Computed values

| Formula | Space group | Theory | Result |
|---|---|---|---|
| CoRuF6 (cobalt ruthenium fluoride) | P1 | r2SCAN+U | electron mass (at 7° from [111]) 21 m_e; electron mass (at 25° from [01−1]) 39 m_e |
| Cs2Mn3Se4 (cesium manganese selenide) | Ibam | r2SCAN+rVV10 | electron mass (along a) 1.9 m_e; electron mass (along b) 5.1 m_e; electron mass (along c) 7.2 m_e |
| Ba3Se2S | Immm | r2SCAN+rVV10 | electron mass (along b) 0.41 m_e; electron mass (along a) 0.44 m_e; electron mass (along c) 0.44 m_e |
| MnCsSeBr6 | P1 | r2SCAN+U+rVV10 | electron mass (at 5° from [101]) 0.36 m_e; electron mass (at 7° from [110]) 9.5 m_e; electron mass (at 9° from [1−1−1]) 33 m_e |